Formula, Space group, System, Method, Remark, Formation energy [eV]
Mo2NbSe2Te4, "P3m1, no. 156", "neutral molybdenum vacancy (site 2 of 2), vs. pure elements, 36 atoms/cell", mBEEF, doubtful: it includes the strain energy of another functional's geometry, 3.10
AlGa3In2Sb6, "Pm, no. 6", "neutral aluminum on the gallium site (site 3 of 3), vs. pure elements, 24 atoms/cell", SCAN+rVV10, doubtful: it includes the strain energy of another functional's geometry, -0.12
Cs2SiH6, "P-3m1, no. 164", "neutral cesium self-interstitial, vs. pure elements, 54 atoms/cell", HSE06, doubtful: it includes the strain energy of another functional's geometry, 4.36
Bi2AuTe, "R-3m, no. 166", "neutral gold on the bismuth site, vs. pure elements, 28 atoms/cell", PBEsol, doubtful: it relaxed to a cell whose proportions differ from the given one's by over 8%, 0.35
TaMnFeSn, F-43m, "neutral Fe-on-Sn antisite, 32-atom cell, from the pure elements", PBEsol, "doubtful: the cells may differ in a second way, such as a distortion that only some of them made, so their differences needn't come from the stated change", 0.78
Ru2TaTi, "Cmmm, no. 65", "neutral ruthenium vacancy (8-fold site), vs. pure elements, 24 atoms/cell", r²SCAN-L, doubtful: it includes the strain energy of another functional's geometry, 1.61
HgNa2Br4, "Cmmm, no. 65", "neutral mercury vacancy, vs. pure elements, 28 atoms/cell", PBEsol, -, 3.24
Sc6CoAg2, Amm2, "neutral Ag vacancy, 27-atom cell, from the pure elements", r2SCAN, -, 1.30
RhKCs2Cl6, "Fm-3m, no. 225", "neutral cesium on the potassium site, vs. pure elements, 40 atoms/cell", vdW-DF3-opt1, doubtful: it includes the strain energy of another functional's geometry, 0.34
MnCl4, P2/c, "neutral Cl vacancy (1-fold site), 30-atom cell, Cl-rich", rVV10, -, 1.07
Ru3Co5, Cmm2, "neutral Co vacancy (next to 6 Co and 6 Ru), 32-atom cell, Ru-rich", MACE-MPA-0 (machine-learned potential), -, 2.02
Ga8P2As3Sb3, "Pm, no. 6", "neutral gallium vacancy (site 4 of 8), vs. pure elements, 32 atoms/cell", PET-OMAD-S (machine-learned potential), -, 2.51
Ag3ScCa2, "P4/mmm, no. 123", "neutral calcium vacancy, vs. pure elements, 24 atoms/cell", PET-OMAD-S (machine-learned potential), -, 1.83
SnGeIn4Se8, "R3m, no. 160", "neutral selenium vacancy (next to 3 In and 1 Sn), vs. pure elements, 28 atoms/cell", PET-OMat-S (machine-learned potential), -, 0.55
CuYSi, "P4/nmm, no. 129", "neutral yttrium vacancy, vs. pure elements, 24 atoms/cell", r2SCAN, -, 3.83
Ta8W, I4/mmm, "neutral Ta vacancy (8-fold site), 27-atom cell, W-rich", optPBE-vdW, doubtful: it includes the strain energy of another functional's geometry, 2.79
YCa2SrSe4, "P2/m, no. 10", "neutral calcium vacancy (site 2 of 2), vs. pure elements, 32 atoms/cell", PET-MAD-S 1.6 (machine-learned potential), -, 1.43
W2NbTaS8, "P3m1, no. 156", "neutral tungsten vacancy (site 2 of 2), vs. pure elements, 36 atoms/cell", MACE-MPA-0 (machine-learned potential), doubtful: it includes the strain energy of another functional's geometry, 4.77
beryllia (BeO), "Pm-3n, no. 223", "neutral oxygen self-interstitial, 48-atom simulation cell, O-rich chemical potentials", LAK, doubtful: it includes the strain energy of another functional's geometry, 1.92
CuCa2SrF8, "P-1, no. 2", "neutral copper self-interstitial, vs. pure elements, 36 atoms/cell", r²SCAN+D3(BJ)-ATM, -, 1.55
RhCr8, "I4/mmm, no. 139", "neutral chromium vacancy (8-fold site), 27-atom simulation cell, Rh-rich chemical potentials", MACE-MPA-0 (machine-learned potential), -, 2.12
La4AsTe3, "R-3m, no. 166", "neutral lanthanum vacancy (next to 3 As and 3 Te), vs. pure elements, 32 atoms/cell", PBEsol, -, 3.38
TaSi2C3, Cm, "neutral Si vacancy (site 4 of 4), 36-atom cell, from the pure elements", r2SCAN, -, 2.60
KC2N2I, "C2/m, no. 12", "neutral potassium vacancy, vs. pure elements, 24 atoms/cell", HSE06, doubtful: it includes the strain energy of another functional's geometry, 5.69